Computed values

When the (110) surface plane of Li₄IrO₅ (I4/m) (slab thickness = 9.4 Å) is calculated with r2SCAN-L, the E_vac − EF is 4.57 eV. We ran PBEsol on Mn₅Al (Cmmm) and found that its longitudinal sound velocity vl (polycrystalline) is 6.739 km/s, its transverse sound velocity vt of the polycrystalline aggregate is 3.604 km/s and its θD^el is 537.9 K. When the (101̄0) surface plane of AuCu₅ (P6̄2m) (slab thickness = 3.9 Å) is calculated with r2SCAN (remark: doubtful), the E_vac − EF is 4.58 eV. When a neutral F interstitial in AsS (arsenic monosulfide) (C2/m) (36-atom supercell, As-rich conditions) is calculated with PET-MAD-S 1.6 (machine-learned potential) (remark: doubtful: it includes the strain energy of another functional's geometry), the formation enthalpy is -2.15 eV.